When the (10-10) surface of NbMnAs (P-62m) (11.1 Å film) is calculated with HSE06 (remark: not the ground state; doubtful), the WF is 3.92 eV.

We ran r²SCAN+rVV10 on the Hf5Fe4Pd(101) surface (#123) (9.1 Å film) and found that its WF is 4.02 eV.

We ran rev-vdW-DF2 on the Ta4Ru(110) surface (#87) (15.3 Å film) and found that its WF is 4.28 eV.

When a (010) surface slab of WIrRh (about 9 Å thick (on the ordered crystal's own axes)) is calculated with PBEsol, the WF is 5.22 eV.

When the (010) surface of La5RuSn2 (Pbam) (12.5 Å film) is calculated with PBEsol, the WF is 2.93 eV.

We ran r²SCAN on the Sc3Pt2Sn3(10-10) surface (#189) (12.8 Å film) and found that its WF is 3.87 eV.

When the (110) surface of Pd2Au6Al (C2/m) (8.7 Å film) is calculated with HSE06, the WF is 4.72 eV.

When the SrAuAg2(11-20) surface (#160) (7.0 Å film) is calculated with LDA (remark: doubtful), the WF is 3.78 eV.

We ran PBEsol on the PdCuAl2(110) surface (#225) (8.5 Å film) and found that its WF is 4.75 eV.

When the Pt4AgCu5(101) surface (#123) (10.8 Å film) is calculated with r²SCAN, the WF is 4.92 eV.

When a (10-11) surface slab of Mn3Sn2 (about 9 Å thick) is calculated with r²SCAN (remark: not the ground state; doubtful: the result may owe much to the strain of another method's geometry), the WF is 4.52 eV.

We ran vdW-DF-C09 on the (100) surface of BaMgAu2Ga (I-4m2) (6.6 Å film) and found that its WF is 2.82 eV.

When a 2D sheet of Ta2WMo2S10 (#8) (1 layer) is calculated with r²SCAN, the WF is 5.97 eV.

When the W3Ag(010) surface (#71) (8.8 Å film) is calculated with optB88-vdW, the WF is 5.13 eV.

We ran r²SCAN on the Ti6CuTe2(10-10) surface (#189) (6.1 Å film) and found that its WF is 3.67 eV.

We ran r²SCAN+SOC on the (110) surface of Y5Au4Al (P4/mmm) (5.0 Å film) and found that its WF is 3.35 eV.

We ran vdW-DF-cx on the Pd2AsTe(100) surface (#14) (8.1 Å film) and found that its WF is 4.76 eV.

We ran PBEsol on the Ta4WC5(100) surface (#12) (9.0 Å film) and found that its WF is 4.31 eV.

When the VIr3(0001) surface (#194) (8.6 Å film) is calculated with MS-B86bl, the WF is 5.38 eV.

We ran PBEsol on the praseodymium cuprate(100) surface (#139) (7.8 Å film) and found that its WF is 3.12 eV.

When a (100) surface slab of Fe5Pt5Pd2 (about 12 Å thick (on the ordered crystal's own axes), with Ni for the outermost Fe) is calculated with r²SCAN, the WF is 4.90 eV.

When the (110) surface of Fe2CoNi (Pmmm) (8.1 Å film) is calculated with r²SCAN, the WF is 4.94 eV.

We ran r²SCAN on a (110) surface slab of FePd2Zn (about 8 Å thick, with Ag for the outermost Zn) and found that its WF is 4.56 eV.

When the Mg2LaPt2(100) surface (#139) (10.2 Å film) is calculated with r²SCAN, the WF is 3.50 eV.